Computed values

* InSb (F-43m, no. 216), (111) surface, 18.9 Å thick slab, stepped cut, 9.27 × 9.27 Å surface cell, γ = 60°, In atom 2.07 Å below the topmost atom on one of the two faces: r2SCAN meta-GGA (remark: may depend on the slab's thickness) Bader effective charge Q 0.56 e, shortest In-Sb interatomic distance 2.877 Å
* MoP (P-6m2, no. 187), (0001) surface, WC-type structure, 15.9 Å slab, cut between atomic planes 1.59 Å apart, with P outermost on one side and Mo on the other, reconstructed in a cell of 6.47 × 6.47 Å at 60°, on the side cut with Mo outermost, for the P atom 0.02 Å below the outermost atom: r2SCAN meta-GGA Bader effective charge Q -0.74 e, shortest P-Mo interatomic distance 2.386 Å
* ZnTe (F-43m, no. 216), (111) surface, 21.2 Å thick slab, stepped cut, 8.65 × 8.65 Å surface cell, γ = 60°, Zn atom 1.17 Å below the topmost atom on one of the two faces: r2SCAN meta-GGA (remark: may depend on the slab's thickness) Bader effective charge Q 0.56 e, shortest Zn-Te interatomic distance 2.582 Å
* BP (F-43m, no. 216), (111) surface, 18.3 Å slab, cut between atomic planes 1.96 Å apart, with B outermost on one side and P on the other, reconstructed in a cell of 3.21 × 5.55 Å, on the side cut with P outermost, for the B atom 0.52 Å below the outermost atom: r2SCAN meta-GGA (remark: may depend on the slab's thickness) Bader effective charge Q 0.68 e, shortest B-P interatomic distance 1.923 Å
* IrSi (Pnma, no. 62), (100) surface, MnP-type structure, axes b < a < c, 16.6 Å slab, with a stepped cut in a cell of 6.50 × 7.06 Å at 63°, on one of the slab's two faces, for the Ir atom 1.55 Å below the outermost atom: r2SCAN meta-GGA Bader effective charge Q -1.48 e, shortest Ir-Si interatomic distance 2.296 Å
* SrO (Fm-3m, no. 225), (111) surface, 17.9 Å thick slab, stepped cut, 7.30 × 7.30 Å surface cell, γ = 60°, O atom 2.36 Å below the topmost atom on one of the two faces: r2SCAN meta-GGA (remark: may depend on the slab's thickness) Bader effective charge Q -1.54 e, shortest O-Sr interatomic distance 2.539 Å
* ZrN (Fm-3m, no. 225), (210) surface, Zr atom 1.09 Å beneath the outermost atom of a slab with a stepped cut, thickness 15.4 Å, in-plane cell 4.59 Å × 10.25 Å: r2SCAN meta-GGA (remark: r2SCAN probably overstates the clean faces' magnetism) Bader effective charge Q 1.95 e, shortest Zr-N interatomic distance 2.176 Å, site-resolved magnetic moment 0.01 Bohr magnetons
* LiNbO₃ (R3c, no. 161), (10-11) surface, LiNbO₃ structure type, stepped 16.9 Å slab, surface cell 5.50 Å × 9.11 Å, γ = 94°, on one slab face, the Li site 0.80 Å beneath the outermost atom: r2SCAN meta-GGA (remark: may depend on the slab's thickness; the slab may have begun to change phase, so it may depend on the thickness) Bader effective charge Q 0.90 e, shortest Li-O interatomic distance 1.898 Å
* NiSi₂ (Fm-3m, no. 225), (100) surface, fluorite structure, 16.2 Å slab, stepped cleavage, lateral cell 5.38 Å by 5.38 Å, outermost nickel atom (Ni): r2SCAN meta-GGA Bader effective charge Q -0.57 e, shortest Ni-Si interatomic distance 2.218 Å